First-principles data

Compound	Space group	System	Functional	Calculated band gap [eV]
InAlGa2TeSe3	Cm	-0.8% biaxial strain in the (100) plane	B1WC	1.58